r2SCAN meta-GGA gives Sb substituting for Bi in Y2Ge2Bi (P4/mbm) (1 in 6) a DOS within ~0.4 eV of EF of 0.501 states/eV per atom.
r2SCAN meta-GGA predicts that Os3Pd4 (C2/m, monoclinic) has an a-axis lattice constant of 8.695 angstrom, a lattice constant b of 3.827 angstrom, a c of 6.143 angstrom, a ρ of 16.35 g/cm3, a mean nearest-neighbour distance of 2.638 angstrom and an interaxial angle β in the conventional cell of 98.15 degrees.
DFT (PBEsol) predicts that a neutral Li-on-I antisite in Li2NiO6I (R3) (40-atom cell) has a DOS within ~0.4 eV of EF of 0.302 states/eV per atom, a degree of spin polarisation around EF of -51.43 %, a total magnetic moment per cell of 8.004 μ_B and a maximum local spin moment of 1.115 μ_B.
rMS-RPBEl predicts that the (1 0 0) face of Bf-TiB (8.1 Å thick) has a vacuum work function of 3.64 eV.
DFT (PBEsol) gives As_B^{0} (site 2 of 2) in Ga4B2As5Sb (P3m1, trigonal) (supercell size: 36 atoms, reference: pure elements) a formation energy E_f of -0.57 eV.
PBEsol0 predicts that Y_Sc^{0} (site 3 of 5) in Y3Sc5N8 (Pm, monoclinic) (32-atom supercell) has a calculated maximum gap around the Fermi energy of 1.502 eV and a calculated energy of the lowest unoccupied state relative to the highest occupied state of 1.502 eV.
DFT-LDA predicts that the (1 0 0) face of RuIr4 (I4/m, tetragonal) (12.1 Å thick) (remark: doubtful: it includes the strain energy of another functional's geometry) has a surface energy per unit area of 3.90 J/m^2.
DFT (PBEsol) predicts that ordered Pb2CdSe2.5Te0.5 (P-3m1, trigonal) has a cell volume per atom of 27.1 Å^3/atom.
DFT (PBEsol) gives the (1 1 0) face of Tl2Pb2Se3 (C2/m, monoclinic) (12.4 Å thick) a surface energy per unit area of 0.30 J/m^2.
r2SCAN meta-GGA predicts that NbRuIr2 (P4/mmm, tetragonal) has a DOS within ~0.4 eV of EF of 0.657 states/eV per atom.
r2SCAN meta-GGA gives Mg2Si (P4/nmm) a calculated band-gap energy of 0.00 eV. As measured, Mg2Si (cubic) has a band gap of 0.78 eV (indirect).
BEEF-vdW gives GdCoC2 (Cc) a net spin moment of 1.75 μB/atom.
WC predicts that the (11-20) face of LiMgH3 (R-3, rhombohedral) (7.4 Å thick) has an ionisation energy of 5.30 eV.
r2SCAN meta-GGA predicts that ordered Co4Zn0.5Cd0.5Si3 (R3, rhombohedral) has a DOS within ~0.4 eV of EF of 0.410 states/eV per atom, a degree of spin polarisation around EF of -31.98 % and a maximum local spin moment of 0.704 μ_B.
DFT (PBEsol) predicts that Sb_Se (site 1 of 5) in Mg2Cd4SSe5 (Pm, monoclinic) (1 out of 10) has a substitutional energy of 2.78 eV.
r2SCAN meta-GGA gives Ir substituting for Rh in RhZn7 (Fm-3m) (1 in 4) a DOS within ~0.4 eV of EF of 0.330 states/eV per atom.
r2SCAN meta-GGA gives Re substituting for Zn (site 2 of 2) in 4H-ZnS (P63mc) (1 in 16) an a-axis lattice constant of 3.813 angstrom, a c of 12.45 angstrom, an average distance from the dopant site to its 4 nearest neighbors of 2.305 angstrom and a change in cell volume per atom of 0.104 %.
N12 predicts that Ge_Sn^{0} in GeSiCSn (I212121, orthorhombic) (supercell size: 32 atoms, reference: pure elements) has a formation energy E_f of -0.33 eV.
r²SCAN+rVV10 predicts that Bi_Se (next to 3 Ti) in TiMoSe2Te2 (P3m1, trigonal) (1 out of 8) has a substitutional energy of 2.63 eV.
HSE06 hybrid DFT predicts that Tl_Ag^{0} in AgTl3Te2 (P21/c, monoclinic) (24-atom supercell) has a calculated maximum gap around the Fermi energy of 0.704 eV and a calculated energy of the lowest unoccupied state relative to the highest occupied state of 0.704 eV.
DFT-LDA predicts that the (1 0 1) face of cristobalite-type GeO2 (P41212, tetragonal) (8.2 Å thick) has an ionisation energy of 8.75 eV.
PET-OMat-S (machine-learned potential) predicts that ordered Sc2AgIn0.5Al0.5 (R-3m, rhombohedral) has a lowest zone-center optical phonon frequency (negative if imaginary) of 51.46 cm^-1.
r2SCAN meta-GGA predicts that TaRu5Al4 (P-1, triclinic) has an a-axis lattice constant of 4.277 angstrom, a lattice constant b of 5.237 angstrom and a c of 6.739 angstrom.
HSE06 hybrid DFT gives Cd_Al in PdAl (P213, cubic) (1 out of 16) a substitutional energy of 1.69 eV.
r2SCAN meta-GGA predicts that Va_Al^{0} (site 3 of 3) in ordered In0.625Al0.375As (Pm, monoclinic) (supercell size: 32 atoms, reference: pure elements) (remark: doubtful: it includes the strain energy of another functional's geometry) has a formation energy E_f of 4.21 eV.
r²SCAN+SOC predicts that SrIn6Ga2 (P4/mmm, tetragonal) has a DOS within ~0.4 eV of EF of 0.406 states/eV per atom.
HSE06 hybrid DFT predicts that Al_Cd (site 3 of 4) in ordered Cd0.8Zn0.2Se0.2Te0.8 (Cm, monoclinic) (x_Al = 8.33%) has a calculated maximum gap around the Fermi energy of 1.448 eV and a calculated energy of the lowest unoccupied state relative to the highest occupied state of 0.000 eV.
HSE06 hybrid DFT gives a neutral Si vacancy (site 3 of 3) in SnGe12Si3 (Pm) (32-atom cell, from the pure elements) a formation energy E_f of 1.69 eV.
r²SCAN+rVV10 gives KHBr2 (P63/mmc, hexagonal) a directionally averaged hole effective mass (harmonic mean) of 1.419 mₑ.
PET-OMat-S (machine-learned potential) predicts that Au_Pd in MnFe3PdNi (Pm, monoclinic) (1 out of 6) has a substitutional energy of 0.43 eV.
PET-OMat-S (machine-learned potential) predicts that Y2Ni3 (Cmce, orthorhombic) has a VRH shear modulus G of 28.13 GPa, a Hill-averaged Young's modulus of 77.04 GPa, a Hill-averaged Poisson ratio of 0.369, a speed of sound (longitudinal, polycrystalline) of 4.498 km/s, a speed of sound (shear waves, polycrystal) of 2.047 km/s and a Debye characteristic temperature from elastic data of 264.6 K.
WC gives Va_La^{0} in BaMg2LaCo (P4/mmm, tetragonal) (30-atom supercell) a DOS within ~0.4 eV of EF of 0.813 states/eV per atom.